Task: estimate the SevenNet-0 (machine-learned potential) result for MnFeSi8 [Cmmm, no. 65].
Answer: softest optical mode frequency at q = 0 (negative if unstable) -50.10 cm⁻¹

Task: estimate the DFT-PBEsol result for KSmSe2 [R-3m, no. 166] (at p = 1 GPa).
Answer: magnetic moment 1.25 μB/atom

Task: estimate the r2SCAN+D3(BJ)-ATM result for WNbSiN [Pmm2, no. 25].
Answer: computed band-gap energy 0.00 eV

Task: estimate the optB88-vdW result for BaSr3O4 [Pm-3m, no. 221] (under biaxial strain of -2% in the (001) plane) (remark: without LO-TO splitting).
Answer: ω_max(Γ) 339 cm⁻¹